Simulation summary

orthorhombic IrMg<sub>6</sub> (Cmcm, orthorhombic), In substituting for Mg (In<sub>Mg</sub>) (next to 1 Ir and 8 Mg), 1 in 36 / HSE06 / N(E) within ~0.4 eV of E<sub>F</sub>: 0.370 states/eV per atom
InAu2Bi (Pmmn) / r²SCAN / N(E) within ~0.4 eV of E<sub>F</sub>: 0.369 states/eV per atom
hexagonal CuGe<sub>2</sub>Mg<sub>3</sub>Y<sub>3</sub> (P-62m, hexagonal) / HSE06 / N(E) within ~0.4 eV of E<sub>F</sub>: 0.257 states/eV per atom
Sc4PdIn3 (P4/mmm), W substituting for Sc (12-fold site), 25% W / r²SCAN / N(E) within ~0.4 eV of E<sub>F</sub>: 0.909 states/eV per atom